rev-vdW-DF2 gives atomic nitrogen adsorbed on the clean (10-10) facet of Ru (coverage 1.09 per nm²) a closest bonding distance of adsorbate N to surface Ru of 1.91 angstrom.